TiWMoCo (space group Imm2), on the lattice of TiNbMoCo / PBEsol / net moment 0.2 μB per atom